Computed values

Q: What does TM give for cubic Ni4SnSiO8 [No. 216] (at 2 GPa)?
A: The maximum local spin moment is 1.622 Bohr magnetons.

Task: estimate the HISS result for trigonal V2SSeTe2 [No. 156].
Answer: maximum local spin moment 1.880 Bohr magnetons

Task: estimate the HSE06 result for orthorhombic Rb2VCl3F [No. 71] (+1.6% uniaxial strain along [001]) (remark: not the ground state).
Answer: maximum local spin moment 2.435 Bohr magnetons, strain energy per atom 0.781 meV per atom and uniaxial stress (tension positive) 0.578 GPa

Task: estimate the rVV10 result for alpha-MoCl3 [C2/m].
Answer: maximum local spin moment 1.399 Bohr magnetons

Task: estimate the mTASK result for monoclinic Mg3VO4 [No. 13] (-1.2% biaxial strain in the (100) plane).
Answer: maximum local spin moment 2.720 Bohr magnetons

Task: estimate the r2SCAN result for orthorhombic MgVO3 [No. 63] (+0.8% biaxial strain in the (100) plane).
Answer: maximum local spin moment 0.793 Bohr magnetons, strain energy per atom 1.519 meV per atom and avg. in-plane stress (+ = tension) 2.175 GPa

Task: estimate the LDA result for Rb2MnSnS4 [I-42m].
Answer: maximum local spin moment 4.354 Bohr magnetons

Task: estimate the PBEsol+U+SOC result for orthorhombic Ca2VO3 [No. 71] (-1.6% uniaxial strain along [010]).
Answer: maximum local spin moment 2.570 Bohr magnetons and maximum absolute site-resolved orbital moment m_orb 0.038 Bohr magnetons